potassium manganese antimonide KMnSb [P4/nmm, tetragonal] by HSE06 → calculated bandgap 1.8 eV